- Ag5BiF8 (C2/m): DFT-LDA calculated band gap 1.23 eV